Relaxed structures from a DFT study of Cl on O's site next to Zn on Al's site in Al2O3 (R-3c)

They can include metastable forms, forms that only their symmetry keeps from distorting, and reference structures, such as a clean host or a free molecule. Many lattices were held, and may come from another functional. Learned potentials proposed many of the starting structures, and made any amorphous part.

A supercell with the defect (75 Al, 1 Cl, 113 O and 1 Zn atoms, charge +1, net moment 1 μB), relaxed in HSE06:
190
Lattice="4.7596 10.9917 -4.3321 7.1393 -9.6178 -4.3321 -11.8989 -1.374 -4.3321" pbc="T T T"
Al 0.022 -0.029 -11.127
Al 0.033 -2.783 -10.624
Al -2.389 1.38 -10.614
Al 2.399 1.377 -10.599
O -0.916 -4.134 -9.78
O -3.102 -2.852 -9.773
O 1.666 -2.864 -9.755
O -0.64 -1.258 -9.819
O -3.298 0.005 -9.784
O 1.503 -0.006 -9.768
O 6.23 0 -9.752
O 4.043 1.262 -9.753
O -3.11 2.858 -9.755
O -3.111 -5.376 -9.737
O 4.05 -1.262 -9.745
O -0.74 1.244 -9.714
O 1.65 2.836 -9.741
O -0.93 4.078 -9.735
O -3.123 5.362 -9.743
Al -2.235 -1.406 -9.049
Al -4.759 -5.5 -8.899
Al -0.003 -5.489 -8.908
Al 2.423 -1.398 -8.908
Al 7.143 -1.381 -8.906
Al 0.01 2.748 -8.872
Al -4.754 2.834 -8.914
Al 4.764 2.753 -8.92
Al -2.427 6.836 -8.875
Al -4.905 0.21 -8.569
Al 0.163 0.011 -8.478
Al -4.758 -8.251 -8.427
Al -2.373 -4.113 -8.419
Al 2.382 -4.127 -8.418
Al 4.769 0.005 -8.425
Al 9.53 -0.006 -8.433
Al -2.372 4.116 -8.418
Al 2.379 4.097 -8.421
Al -4.749 8.247 -8.435
O -1.579 0.061 -7.812
O -1.576 -2.615 -7.708
O -3.84 -9.624 -7.575
O -6.406 -8.367 -7.574
O -1.652 -8.358 -7.581
O -4.028 -6.783 -7.572
O 0.724 -6.753 -7.583
O -6.218 -5.518 -7.579
O -1.461 -5.491 -7.58
O 3.306 -5.492 -7.575
O -4.042 -4.271 -7.557
O 0.732 -4.234 -7.587
O 5.495 -4.235 -7.571
O -6.434 -2.663 -7.554
O 3.124 -2.638 -7.586
O 7.871 -2.633 -7.578
O 0.954 -1.369 -7.599
O 5.691 -1.368 -7.577
O 10.451 -1.375 -7.592
O -6.439 -0.081 -7.604
O 3.126 -0.114 -7.582
O 7.876 -0.116 -7.596
O -4.041 1.529 -7.609
O 0.764 1.487 -7.582
O 5.494 1.497 -7.598
O 10.257 1.483 -7.589
O -1.454 2.747 -7.567
O 3.308 2.744 -7.584
O 8.067 2.75 -7.604
O -6.222 2.759 -7.587
O -4.032 4.026 -7.588
O 0.729 3.994 -7.567
O 5.479 4.023 -7.597
O -6.401 5.604 -7.594
O -1.664 5.585 -7.551
O 3.105 5.596 -7.58
O -3.839 6.87 -7.578
O -6.391 8.12 -7.614
O -1.658 8.111 -7.555
O -4.022 9.731 -7.586
Cl -3.87 -1.335 -7.505
O 0.914 6.831 -7.512
Al -0.015 -2.732 -6.773
Al 7.149 1.37 -6.808
Al -7.156 -6.879 -6.74
Al -2.369 -6.876 -6.737
Al 2.373 -6.858 -6.736
Al 9.525 -2.751 -6.746
Al 4.769 -2.749 -6.738
Al -7.157 1.392 -6.73
Al -2.415 1.436 -6.692
Al 2.405 1.368 -6.727
Al -4.751 5.498 -6.735
Al -0.011 5.467 -6.706
Al 4.759 5.505 -6.746
Al -2.377 9.616 -6.735
Al -4.92 -2.991 -6.573
Al -0.003 -5.482 -6.263
Al 4.764 -5.497 -6.253
Al 2.391 -1.384 -6.254
Al 7.135 -1.366 -6.264
Al -4.778 2.764 -6.256
Al 4.743 2.773 -6.287
Al 7.138 6.878 -6.273
Al 2.385 -9.606 -6.25
Al -4.758 -5.594 -6.245
Al -7.153 -1.37 -6.247
Al 0.011 2.74 -6.241
Al -9.528 2.754 -6.248
Al -2.372 6.861 -6.24
Al 2.365 6.856 -6.24
Zn -2.37 -1.451 -5.627
O 6.404 2.727 -5.476
O 4.039 -9.732 -5.419
O 1.652 -8.127 -5.413
O 6.414 -8.138 -5.421
O -0.923 -6.871 -5.422
O 3.841 -6.865 -5.413
O -3.115 -5.659 -5.398
O 1.649 -5.609 -5.421
O 6.414 -5.614 -5.408
O -5.562 -4.144 -5.363
O -0.749 -3.995 -5.43
O 4.045 -4.012 -5.413
O -8.064 -2.757 -5.407
O 1.496 -2.773 -5.428
O 6.225 -2.738 -5.404
O -10.239 -1.48 -5.414
O -5.524 -1.536 -5.372
O -0.539 -1.47 -5.412
O 4.041 -1.488 -5.413
O -7.868 0.117 -5.415
O 1.689 0.121 -5.411
O 6.393 0.158 -5.439
O -3.167 0.257 -5.377
O -10.441 1.371 -5.409
O -5.697 1.38 -5.42
O -0.925 1.358 -5.434
O 3.854 1.389 -5.419
O -7.876 2.64 -5.412
O 1.658 2.633 -5.407
O -3.117 2.685 -5.418
O -5.491 4.239 -5.417
O -0.722 4.222 -5.399
O 4.026 4.243 -5.42
O -3.303 5.501 -5.406
O 1.457 5.483 -5.392
O 6.205 5.522 -5.427
O -0.731 6.747 -5.394
O 4.024 6.764 -5.425
O 1.657 8.355 -5.417
O 6.418 8.355 -5.426
O 3.842 9.617 -5.423
O -3.446 -2.953 -5.326
Al 4.762 -8.242 -4.588
Al 2.39 -4.131 -4.584
Al -9.514 0 -4.577
Al -4.802 0.008 -4.555
Al 0.05 0.028 -4.56
Al 4.749 -0.004 -4.575
Al -2.377 4.139 -4.564
Al 2.382 4.119 -4.563
Al 4.771 8.242 -4.593
Al -2.378 -4.193 -4.542
Al 2.374 -6.865 -4.101
Al 4.752 -2.765 -4.096
Al 0.04 -2.745 -4.103
Al -7.145 1.385 -4.088
Al -2.398 1.393 -4.062
Al 2.398 1.384 -4.087
Al 0.008 5.493 -4.073
Al 4.745 5.501 -4.097
Al -4.768 -2.791 -3.994
O 3.104 -5.388 -3.255
O 0.923 -4.122 -3.259
O -1.654 -2.849 -3.282
O -4.015 -1.264 -3.259
O -1.457 -0.009 -3.27
O 0.736 1.267 -3.252
O 3.105 5.382 -3.251
O 3.112 -2.868 -3.249
O 0.75 -1.256 -3.231
O -6.218 0.001 -3.248
O 3.312 0.002 -3.246
O -4.045 1.272 -3.221
O -1.648 2.86 -3.245
O 3.104 2.867 -3.244
O 0.923 4.12 -3.233
Al -2.367 -1.377 -2.392
Al 2.39 -1.379 -2.406
Al 0.003 2.748 -2.402
Al 0.015 -0.005 -1.927
